Simulation summary

rhombohedral bismuth nitride Bi2N (R-3m) by vdW-DF-cx (remark: doubtful: it includes the strain energy of another functional's geometry) -> formation energy per atom 0.48 eV atom⁻¹
cubic double perovskite WMgBa2O6 by rSCAN -> formation energy per atom -2.99 eV atom⁻¹
tetragonal LaZr5Al4 intermetallic (P4/mmm) by HSE06 (remark: doubtful: it includes the strain energy of another functional's geometry) -> formation energy per atom -0.31 eV atom⁻¹
MgCu4P2 (P42/mnm) by PBEsol -> formation energy per atom -0.26 eV atom⁻¹
In2Al2N3As (Pmm2) by r2SCAN -> formation energy per atom -0.51 eV atom⁻¹
MnCoIrSn (Pmmm) by optB88-vdW (remark: doubtful: it includes the strain energy of another functional's geometry) -> formation energy per atom -0.02 eV atom⁻¹
HfZrRh2As2 (P-4m2) by r2SCAN+rVV10 -> formation energy per atom -1.11 eV atom⁻¹
rhombohedral SrAg2Ga intermetallic (R-3m) by PET-OMAD-S (machine-learned potential) -> formation energy per atom -0.25 eV atom⁻¹
rhombohedral LaPtNiAl intermetallic (R3m) by vdW-DF-cx -> formation energy per atom -0.79 eV atom⁻¹
orthorhombic Pb4GeSn3 (Cmm2) by HSE06 -> formation energy per atom 0.18 eV atom⁻¹
tetragonal CrCu8 intermetallic (I4/mmm) by r2SCAN -> formation energy per atom 0.07 eV atom⁻¹
rhombohedral indium gallium aluminum arsenide InGa5AlAs7 (R3m) by PET-OMat-S (machine-learned potential) -> formation energy per atom -0.33 eV atom⁻¹